formula & space group & theory & result \\
\hline
InTa4Se4S4 & F-43m & DFT-r2SCAN & mean Bader charge (In) 1.15 e; mean Bader charge (Ta) 1.66 e; mean Bader charge (Se) -0.92 e; mean Bader charge (S) -1.03 e \\
WNiIr2 & Pmmm & DFT-r2SCAN & mean Bader charge (W) 1.12 e; mean Bader charge (Ni) 0.18 e; mean Bader charge (Ir) -0.65 e \\
LaPt4B & P6/mmm & DFT-r2SCAN & mean Bader charge (La) 1.73 e; mean Bader charge (Pt) -0.51 e; mean Bader charge (B) 0.29 e \\
Ag7Zn2InSb2 & Cmmm & DFT-r2SCAN & mean Bader charge (Ag) -0.10 e; mean Bader charge (Zn) 0.32 e; mean Bader charge (In) 0.45 e; mean Bader charge (Sb) -0.18 e \\
KDy(C2O4)(SO4)·H2O & P21/c & r2SCAN+rVV10 & mean Bader charge (K) 0.89 e; mean Bader charge (Dy) 2.33 e; mean Bader charge (H) 0.64 e; mean Bader charge (C) 1.76 e; mean Bader charge (S) 4.11 e; mean Bader charge (O) -1.35 e \\
Rb3(O2)F2 & Immm & DFT-r2SCAN & mean Bader charge (Rb) 0.88 e; mean Bader charge (O) -0.44 e; mean Bader charge (F) -0.88 e \\
Y2CoNi & Amm2 & DFT-r2SCAN & mean Bader charge (Y) 1.48 e; mean Bader charge (Co) -1.42 e; mean Bader charge (Ni) -1.53 e \\
Zr2V3Fe & P63/mmc & DFT-r2SCAN & mean Bader charge (Zr) 1.07 e; mean Bader charge (V) -0.20 e; mean Bader charge (Fe) -1.55 e \\
Sc4Fe3Al16 & P4/mmm & DFT-r2SCAN & mean Bader charge (Sc) 1.37 e; mean Bader charge (Fe) -3.53 e; mean Bader charge (Al) 0.32 e \\
AlB2-type TbB2 & - & DFT-r2SCAN & mean Bader charge (Tb) 1.51 e; mean Bader charge (B) -0.76 e \\
EuBe13 & Fm-3c & DFT-r2SCAN & mean Bader charge (Eu) 1.25 e; mean Bader charge (Be) -0.10 e \\
ordered AgGa1.5Al0.5 & C2/m & DFT-r2SCAN & mean Bader charge (Ag) -0.27 e; mean Bader charge (Ga) -0.16 e; mean Bader charge (Al) 1.02 e \\
CuAl5Se8 & P-42m & DFT-r2SCAN & mean Bader charge (Cu) 0.41 e; mean Bader charge (Al) 2.21 e; mean Bader charge (Se) -1.43 e \\
CsRu(NH3)6(ClO4)2Cl2 & R-3 & r2SCAN+rVV10 & mean Bader charge (Cs) 0.92 e; mean Bader charge (Ru) 1.41 e; mean Bader charge (O) -1.07 e; mean Bader charge (N) -1.14 e; mean Bader charge (H) 0.44 e; mean Bader charge (Cl) 1.28 e \\
Nb3Pd2 & I4/mmm & DFT-r2SCAN & mean Bader charge (Nb) 0.60 e; mean Bader charge (Pd) -0.90 e \\
La4Pt2Au3 & P-3m1 & DFT-r2SCAN & mean Bader charge (La) 1.49 e; mean Bader charge (Pt) -1.52 e; mean Bader charge (Au) -0.98 e \\
Mg2ZnN2 & I4/mmm & DFT-r2SCAN & mean Bader charge (Mg) 1.70 e; mean Bader charge (Zn) 0.68 e; mean Bader charge (N) -2.04 e \\
Hf2TiAg & P4/mmm & DFT-r2SCAN & mean Bader charge (Hf) 0.21 e; mean Bader charge (Ti) 0.64 e; mean Bader charge (Ag) -1.06 e \\
Mg3In4Ga & C2/m & DFT-r2SCAN & mean Bader charge (Mg) 1.43 e; mean Bader charge (In) -0.79 e; mean Bader charge (Ga) -1.15 e \\
Y2PtCu3Ga4 & P-4m2 & DFT-r2SCAN & mean Bader charge (Y) 1.75 e; mean Bader charge (Pt) -1.34 e; mean Bader charge (Cu) -0.57 e; mean Bader charge (Ga) -0.11 e \\
Ba3ZnON2 & P4/mmm & DFT-r2SCAN & mean Bader charge (Ba) 1.41 e; mean Bader charge (Zn) 0.52 e; mean Bader charge (O) -1.46 e; mean Bader charge (N) -1.65 e \\
Mg4AuIn3 & P4/mmm & DFT-r2SCAN & mean Bader charge (Mg) 1.49 e; mean Bader charge (Au) -2.03 e; mean Bader charge (In) -1.31 e \\
CaCO3 & P-1 & DFT-r2SCAN & mean Bader charge (Ca) 1.67 e; mean Bader charge (C) 2.37 e; mean Bader charge (O) -1.35 e \\
La2YMgN & P4/mmm & r2SCAN+rVV10 & mean Bader charge (La) 0.92 e; mean Bader charge (Y) 1.08 e; mean Bader charge (Mg) -0.98 e; mean Bader charge (N) -1.95 e \\
V3Cr2Mn & P4/mmm & DFT-r2SCAN & mean Bader charge (V) 0.52 e; mean Bader charge (Cr) -0.43 e; mean Bader charge (Mn) -0.69 e \\
Li2Sr3In & P-3m1 & DFT-r2SCAN & mean Bader charge (Sr) 1.12 e; mean Bader charge (In) -3.31 e \\
NaNiPS4 & I4/mcm & DFT-r2SCAN & mean Bader charge (Na) 0.89 e; mean Bader charge (Ni) 0.60 e; mean Bader charge (P) 1.52 e; mean Bader charge (S) -0.75 e \\
YCr6Si6 & Amm2 & DFT-r2SCAN & mean Bader charge (Y) 1.61 e; mean Bader charge (Cr) 0.41 e; mean Bader charge (Si) -0.68 e \\
Cu2HfIn & P63/mmc & DFT-r2SCAN & mean Bader charge (Cu) -0.73 e; mean Bader charge (Hf) 1.56 e; mean Bader charge (In) -0.09 e \\
CdGaAlTeS3 & P1 & r2SCAN+rVV10 & mean Bader charge (Cd) 0.86 e; mean Bader charge (Ga) 1.17 e; mean Bader charge (Al) 2.27 e; mean Bader charge (Te) -0.78 e; mean Bader charge (S) -1.17 e \\
Ag2Zn3 & R-3m & DFT-r2SCAN & mean Bader charge (Ag) -0.18 e; mean Bader charge (Zn) 0.12 e \\
AgScTe2 & P-421m & r2SCAN+rVV10 & mean Bader charge (Ag) 0.11 e; mean Bader charge (Sc) 1.70 e; mean Bader charge (Te) -0.90 e \\